Calculated properties

With LC-ωPBE-D3(BJ)/SMD//B3LYP-D4, we obtain for H3PO4-mediated Si–Ge bond scission in the SiGe model cluster SiH2(GeH3)-GeH3 in water (3 further explicit waters, etchant at 1 mol/L, direct path with no adduct) (remark: this method missed its lab check; ωB97M-V's barriers for Ge and SiGe are far above those from measured etch rates) a free energy of activation ΔG_act (25 °C, max. rise from reactants or any prior minimum) of 130.1 kJ/mol and a log10 of the Eyring rate constant per bond (s⁻¹) at 25 °C and 1 M etchant of -10.0. With PBE0-D3(BJ)/SMD//B3LYP-D4, we obtain for the aqueous oxidation of the Si-Si bond of Si(SiH3)2(OH)-SiH3 (a cluster model of silicon) by peracetic acid with HF (3 further explicit waters, etchant at 1 mol/L, its parts already together, an alternative to the lowest path found, one-step oxidation) (remark: this method missed its lab check) a free energy of activation ΔG_act (25 °C, max. rise from reactants or any prior minimum) of 78.8 kJ/mol. Calculations on the H2O2-induced oxidation in water of the Ge–Si linkage in a GeH(OH)2–SiH3 cluster representing SiGe (3 further explicit waters, etchant at 1 mol/L, multistep oxidation) with LC-ωPBE-D3(BJ)/SMD//B3LYP-D4 (remark: this method missed its lab check; ωB97M-V's barriers for Ge and SiGe are far above those from measured etch rates) yield a free energy of activation ΔG_act (25 °C, max. rise from reactants or any prior minimum) of 118.9 kJ/mol and a log10 of the Eyring rate constant per bond (s⁻¹) at 25 °C and 1 M etchant of -8.0. Calculations on Hf–O bond cleavage by H3PO4 in the hafnium silicate cluster model Hf(OH)3-OSi(OH)3 in aqueous solution (3 further explicit waters, etchant at 1 mol/L, an alternative to the lowest path found, a path on which the metal first binds the new group) with r2SCAN-D4/SMD//B3LYP-D4 (remark: this method missed its lab check; the metal has fewer neighbors than in many solids, so may react far more easily than its film; the metal may hold too few waters; ωB97M-V's barriers on metals are below measured ones; forms with a further bridge, which can be much lower, were left out) yield a free energy of activation ΔG_act (25 °C, max. rise from reactants or any prior minimum) of 54.5 kJ/mol. Calculations on the wet-etch reaction in which HF in water breaks the Si-Si bond of silicon modeled as a SiH(SiH3)(OH)-SiH3 cluster (3 further explicit waters, etchant at 1 mol/L, an alternative to the lowest path found, associative path) with r2SCAN-D4/SMD//B3LYP-D4 (remark: this method missed its lab check) yield a free energy of activation ΔG_act (25 °C, max. rise from reactants or any prior minimum) of 86.5 kJ/mol. Calculations on the aqueous cleavage of the Si-O bond of Si(CH3)3-OSi(OH)3 (a cluster model of a silylated oxide or low-k film) by NH2O⁻ (3 further explicit waters, etchant at 1 mol/L, associative path) with ωB97M-V/SMD//B3LYP-D4 (remark: this method missed its lab check) yield a free energy of activation ΔG_act (25 °C, max. rise from reactants or any prior minimum) of 90.7 kJ/mol, a log10 of the Eyring rate constant per bond (s⁻¹) at 25 °C and 1 M etchant of -3.1 and a log_10 of the per-bond second-order Eyring rate constant (M⁻¹ s⁻¹) at 25 °C in the dilute limit of 1.3. Calculations on the aqueous cleavage of the Si-O bond of SiF3-OSO2OH (a cluster model of SiO2 in sulfuric acid) by water (helped by H3PO4) (3 further explicit waters, etchant at 1 mol/L, associative path) with r2SCAN-D4/SMD//B3LYP-D4 (remark: this method missed its lab check; a lower path may exist) yield a largest free energy barrier at 25 °C measured from the reactants or any preceding on- or off-pathway minimum of 33.8 kJ/mol and a log10 of the Eyring rate constant per bond (s⁻¹) at 25 °C and 1 M etchant of 6.9. With LC-ωPBE-D3(BJ)/SMD//B3LYP-D4, we obtain for Si–O bond cleavage in the silicon oxynitride cluster model Si(NH2)3-OSiH3 by H3PO4 in aqueous solution (3 further explicit waters, etchant at 1 mol/L, an alternative to the lowest path found, associative path) (remark: this method missed its lab check) a free energy of activation ΔG_act (25 °C, max. rise from reactants or any prior minimum) of 124.8 kJ/mol. Calculations on the aqueous cleavage of the B-O bond of B(OH)2-OSi(OH)3 (a cluster model of borosilicate glass) by NH2OH (by its O) (3 further explicit waters, etchant at 1 mol/L, associative path) with LC-ωPBE-D3(BJ)/SMD//B3LYP-D4 (remark: this method missed its lab check) yield a free energy of activation ΔG_act (25 °C, max. rise from reactants or any prior minimum) of 52.3 kJ/mol and a log10 of the Eyring rate constant per bond (s⁻¹) at 25 °C and 1 M etchant of 3.6. With PBE0-D3(BJ)/SMD//B3LYP-D4, we obtain for the aqueous cleavage of the Ge-Si bond of Ge(SiH3)F2-SiH3 (a cluster model of SiGe) by HF2⁻ (3 further explicit waters, etchant at 1 mol/L, an alternative to the lowest path found, associative path) (remark: this method missed its lab check; ωB97M-V's barriers for Ge and SiGe are far above those from measured etch rates) a free energy of activation ΔG_act (25 °C, max. rise from reactants or any prior minimum) of 147.7 kJ/mol. With LC-ωPBE-D3(BJ)/SMD//B3LYP-D4, we obtain for the aqueous cleavage of the Ge-O bond of GeH2(GeH3)-OH (a cluster model of germanium) by HF2⁻ (3 further explicit waters, etchant at 1 mol/L, associative path) (remark: this method missed its lab check; rough, as its top isn't a saddle) a free energy of activation ΔG_act (25 °C, max. rise from reactants or any prior minimum) of 55.7 kJ/mol and a log10 of the Eyring rate constant per bond (s⁻¹) at 25 °C and 1 M etchant of 3.0. Calculations on germanium-silicon bond oxidation by an aqueous etchant of H2O2 plus HCl in the Ge(SiH3)(OH)2-SiH3 cluster used to model SiGe (3 further explicit waters, etchant at 1 mol/L, its parts already together, multistep oxidation) with r2SCAN-D4/SMD//B3LYP-D4 (remark: this method missed its lab check; ωB97M-V's barriers for Ge and SiGe are far above those from measured etch rates) yield a free energy of activation ΔG_act (25 °C, max. rise from reactants or any prior minimum) of 76.7 kJ/mol and a base-10 logarithm of the per-bond Eyring rate in s⁻¹ at 25 °C and a pre-associated etchant concentration of 1 mol L⁻¹ of -0.6. With ωB97M-V/C-PCM//B3LYP-D4, we obtain for the aqueous cleavage of the Si-Si bond of Si(OH)2F-SiH3 (a cluster model of silicon) by OH⁻ (3 further explicit waters, etchant at 1 mol/L, associative path) (remark: this method missed its lab check) a free energy of activation ΔG_act (25 °C, max. rise from reactants or any prior minimum) of 38.9 kJ/mol and a log10 of the Eyring rate constant per bond (s⁻¹) at 25 °C and 1 M etchant of 6.0. With ωB97M-V/SMD//B3LYP-D4, we obtain for the aqueous cleavage of the Zr-O bond of Zr(OH)2F-OZr(OH)3 (a cluster model of ZrO2) by HF (3 further explicit waters, etchant at 1 mol/L, a path on which the metal first binds the new group) (remark: this method missed its lab check; another path, with a much lower barrier, may be taken instead; the metal has fewer neighbors than in many solids, so may react far more easily than its film; the metal may hold too few waters; ωB97M-V's barriers on metals are below measured ones; forms with a further bridge, which can be much lower, were left out) a free energy of activation ΔG_act (25 °C, max. rise from reactants or any prior minimum) of 35.7 kJ/mol and a log10 of the Eyring rate constant per bond (s⁻¹) at 25 °C and 1 M etchant of 6.5. Calculations on the aqueous cleavage of the Si-Si bond of Si(SiH3)2(OH)-SiH3 (a cluster model of silicon) by water (2 further explicit waters, in pure water, an alternative to the lowest path found, associative path) with PBE0-D3(BJ)/SMD//B3LYP-D4 (remark: this method missed its lab check) yield a free energy of activation ΔG_act (25 °C, max. rise from reactants or any prior minimum) of 118.2 kJ/mol. With LC-ωPBE-D3(BJ)/SMD//B3LYP-D4, we obtain for the GeH(GeH3)2–H + H3PO4 reaction in water (Ge–H cleavage, germanium cluster model) (3 further explicit waters, etchant at 1 mol/L, direct path with no adduct) (remark: this method missed its lab check; ωB97M-V's barriers for Ge and SiGe are far above those from measured etch rates) a free energy of activation ΔG_act (25 °C, max. rise from reactants or any prior minimum) of 150.5 kJ/mol and a log10 of the Eyring rate constant per bond (s⁻¹) at 25 °C and 1 M etchant of -13.6. With ωB97M-V/SMD//B3LYP-D4, we obtain for Ge-O bond breaking by OH⁻(aq) in GeO2 modeled as a GeCl2(OH)-OGeH3 cluster (3 further explicit waters, etchant at 1 mol/L, associative path) (remark: this method missed its lab check) a free energy of activation ΔG_act (25 °C, max. rise from reactants or any prior minimum) of 57.5 kJ/mol and a log10 of the Eyring rate constant per bond (s⁻¹) at 25 °C and 1 M etchant of 2.7. With LC-ωPBE-D3(BJ)/SMD//B3LYP-D4, we obtain for the aqueous cleavage of the Si-O bond of Si(OH)3-OSiF3 (a cluster model of SiO2) by OH⁻ (3 further explicit waters, etchant at 1 mol/L, an alternative to the lowest path found, associative path) (remark: this method missed its lab check) a free energy of activation ΔG_act (25 °C, max. rise from reactants or any prior minimum) of 65.3 kJ/mol. With r2SCAN-D4/SMD//B3LYP-D4, we obtain for the reaction of the F⁻ anion with Si(OH)3–OSi(OH)3 (model compound for SiO2) that cleaves the Si–O linkage in water (2 further explicit waters, etchant at 1 mol/L, associative path) (remark: this method missed its lab check) a free energy of activation ΔG_act (25 °C, max. rise from reactants or any prior minimum) of 60.4 kJ/mol and a log10 of the Eyring rate constant per bond (s⁻¹) at 25 °C and 1 M etchant of 2.2. With ωB97M-V/C-PCM//B3LYP-D4, we obtain for the aqueous cleavage of the Si-N bond of SiF3-NHSiH3 (a cluster model of silicon nitride) by H2F3⁻ (3 further explicit waters, etchant at 1 mol/L, an alternative to the lowest path found, associative path) (remark: this method missed its lab check; ωB97M-V's Si-N barriers are far below those from measured etch rates) a free energy of activation ΔG_act (25 °C, max. rise from reactants or any prior minimum) of 36.9 kJ/mol. With r2SCAN-D4/SMD//B3LYP-D4, we obtain for the aqueous cleavage of the Si-B bond of Si(OH)3-BH3⁻ (a cluster model of boron-doped silicon) by water (3 further explicit waters, in pure water, direct path with no adduct) (remark: this method missed its lab check) a free energy of activation ΔG_act (25 °C, max. rise from reactants or any prior minimum) of 111.1 kJ/mol and a log₁₀(k_TST/s⁻¹) per bond (pure H₂O, 25 °C) of -6.7. Calculations on the aqueous cleavage of the B-N bond of B(OH)2-NHSiH3 (a cluster model of SiBN) by F⁻ (3 further explicit waters, etchant at 1 mol/L, an alternative to the lowest path found, associative path) with PBE0-D3(BJ)/SMD//B3LYP-D4 (remark: this method missed its lab check) yield a free energy of activation ΔG_act (25 °C, max. rise from reactants or any prior minimum) of 77.3 kJ/mol. Calculations on the aqueous cleavage of the Si-N bond of Si(OPO(OH)2)(OH)2-NHSiH3 (a cluster model of nitride in phosphoric acid) by acid hydrolysis with H3O⁺ (3 further explicit waters, etchant at 1 mol/L, associative path) with ωB97M-V/SMD//B3LYP-D4 (remark: this method missed its lab check; ωB97M-V's Si-N barriers are far below those from measured etch rates) yield a free energy of activation ΔG_act (25 °C, max. rise from reactants or any prior minimum) of 22.9 kJ/mol, a log10 of the Eyring rate constant per bond (s⁻¹) at 25 °C and 1 M etchant of 8.8 and a log_10 of the per-bond second-order Eyring rate constant (M⁻¹ s⁻¹) at 25 °C in the dilute limit of 8.8. With ωB97M-V/SMD//B3LYP-D4, we obtain for the aqueous cleavage of the Si-O bond of Si(OH)-O at a corner of the prism Si6O9, on the edge between its two triangles, whose other corners bear H (a cluster model of SiO2) by acid hydrolysis with H3O⁺ (3 further explicit waters, etchant at 1 mol/L, an alternative to the lowest path found, associative path) (remark: this method missed its lab check; probably too high, as the hydronium must stay beside the bond) a free energy of activation ΔG_act (25 °C, max. rise from reactants or any prior minimum) of 106.9 kJ/mol.